{"compound": "CuPt", "space_group": "P4/mmm", "method": "PET-OMAD-S (machine-learned potential)", "remark": "doubtful: the cell and its end members may not have kept one structure", "mixing enthalpy (reference states: Pt and Cu, both in space group Fm-3m) [meV/atom]": -121.6}